Simulation summary

Crystal, Symmetry, Method, Result
TaNiSi, P-62m, r2SCAN, heat of formation -0.61 eV/atom
Ac2MgHfO6, "P21/c, no. 14", PBEsol, theoretical density 9.28 g/cm3